First-principles data

At the r²SCAN level, interstitial titanium diffusion in rutile GeO₂ [P4₂/mnm] (path: the lowest for long-range travel along one line, charge +2) (remark: a rival form or path lies close; a doubtful electronic state; it may have changed its form; not checked against measurements) shows a diffusion barrier at +2% equibiaxial strain in the (001) plane of 1.596 eV.